DFT results

## gaseous TaPhF4⁺, doublet, cation of: tetrafluoro(phenyl)tantalum
ωB97X-D3(BJ) results
maximum F–Ta–F valence angle: 165 degrees

## gaseous Ta(CF3)F4, name: tetrafluoro(trifluoromethyl)tantalum
ωB97X-D3(BJ) results
maximum F–Ta–F valence angle: 163 degrees